DFT results

hydroxylated cubic bixbyite Y2O3(111) with 3.1 bridging OH groups per nm², reaction O-H* + Y(MeCp)3 → O-Y(MeCp)2* + MeCpH (first ligand exchange), surface cell area 1.94 nm²; transition-state theory on rev-vdW-DF2//r2SCAN+rVV10 (remark: r2SCAN+rVV10 missed its lab check on barriers; a higher saddle may lie on the way; the products lie above the transition state); log10 of the rate constant of crossing the barrier in s⁻¹ (from the adsorbed state, 100 °C) 2.1; log10 of the rate constant of crossing the barrier in s⁻¹ (from the adsorbed state, 200 °C) 4.4; log10 of the rate constant of crossing the barrier in s⁻¹ (from the adsorbed state, 300 °C) 5.9; log10 of the rate constant of crossing the barrier in s⁻¹ (from the adsorbed state, 400 °C) 7.0
clean Pt(111), reaction F* + H* → HF (ligand's removal by adsorbed hydrogen; following HF → F* + H*), surface cell area 1.07 nm²; transition-state theory on rev-vdW-DF2//r2SCAN+rVV10 (remark: not checked against measurements; its electronic state is in doubt); log10 of the rate constant of crossing the barrier in s⁻¹ (100 °C) 9.3; log10 of the rate constant of crossing the barrier in s⁻¹ (200 °C) 10.0; log10 of the rate constant of crossing the barrier in s⁻¹ (300 °C) 10.5; log10 of the rate constant of crossing the barrier in s⁻¹ (400 °C) 10.8
α-cristobalite SiO2(101) with 4.9 single silanols per nm², reaction O-InEt2* + O3 → O-InEt(OOOEt)* (oxidant's insertion; following O-H* + InEt3 → O-InEt2* + C2H6; the grafted In is bonded to one O and one OH of the surface), 1.63 nm² cell; transition-state theory on rev-vdW-DF2//r2SCAN+rVV10 (remark: not checked against measurements; an electron probably moves on adsorption; its electronic state is in doubt; one determinant describes ozone poorly; the surface has already gained unpaired spins); log10 of the rate constant of crossing the barrier in s⁻¹ (from the adsorbed state, 100 °C) 11.7; log10 of the rate constant of crossing the barrier in s⁻¹ (from the adsorbed state, 200 °C) 11.8; log10 of the rate constant of crossing the barrier in s⁻¹ (from the adsorbed state, 300 °C) 11.9; log10 of the rate constant of crossing the barrier in s⁻¹ (from the adsorbed state, 400 °C) 12.0
β-Si3N4(0001) with 6.0 NH2 and 6.0 NH per nm², etch step (*N)2(*NH)Si(OH) + H2O(g) + NH3(g) → (*N)(*NH)Si(OH)2 + *NH + NH3(g) (H2O breaking the Si-N back bond (to *N), with NH3 as the proton's relay), 1.50 nm² cell; transition-state theory on r2SCAN+rVV10 (remark: this method missed its lab check on barriers); log10 of the rate constant of crossing the barrier in s⁻¹ (from the adsorbed state, 25 °C) -27.0; log10 of the rate constant of crossing the barrier in s⁻¹ (from the adsorbed state, 250 °C) -10.5; log10 of the rate constant of crossing the barrier in s⁻¹ (from the adsorbed state, 600 °C) -1.7